Calculated properties

La3Ni2Ge3 (space group Cmcm) | r²SCAN | formation energy: -0.80 eV per atom
sodium promethium bismuth sulfide (Na₂PmBiS₄) (space group P2/m, no. 10) | r²SCAN | formation energy: -1.49 eV per atom
CsNa2GaF6 (space group R3) | r²SCAN | formation energy: -2.97 eV per atom
barium lead uranium sulfide (Ba₃PbUS₆) (space group R-3c, no. 167) | r2SCAN+rVV10 | formation energy: -1.99 eV per atom
Ni6Ge2Sb (space group P-62m) | r²SCAN | formation energy: -0.14 eV per atom
Eu3NbN4 (space group Fmm2) | r²SCAN | formation energy: -1.34 eV per atom
Ca3Cu2Zn (space group P4/mmm) | r²SCAN | formation energy: -0.06 eV per atom
scandium ruthenium germanide (Sc₄Ru₇Ge₆) (space group Im-3m, no. 229) | r²SCAN | formation energy: -0.65 eV per atom
chromium protactinium sulfide (CrPa₈S₁₇) (space group C2/m, no. 12) | r²SCAN | formation energy: -1.86 eV per atom
YAg₂Zn intermetallic (space group Cmcm, no. 63) | r²SCAN | formation energy: -0.24 eV per atom
tin(IV) pyrophosphate (SnP₂O₇) (space group P2₁/c, no. 14) | r²SCAN | formation energy: -2.23 eV per atom
Zr₂Pd₃Au₃ intermetallic (space group R32, no. 155) | r²SCAN | formation energy: -0.67 eV per atom
iron indium plutonium oxide (FeIn₂PuO₈) (space group Cmmm, no. 65) | r2SCAN+U | formation energy: -1.92 eV per atom
NiRuIn₂ intermetallic (space group P4/mmm, no. 123) | r²SCAN | formation energy: -0.09 eV per atom
Sc6Ge2AsTe3 (space group C2/m) | r²SCAN | formation energy: -1.31 eV per atom
ScMg3Pd2 (space group Pmc21) | r²SCAN | formation energy: -0.56 eV per atom